Calculated properties

compound  symmetry  functional  remark  ΔH_mix relative to Ag2GaAlO4 (I-4) and Cu2GaAlO4 (I-4) [meV atom⁻¹]
tetragonal CuAgGaAlO4  I-4  HSE12  doubtful: the cell and its end members may not have kept one structure  20.44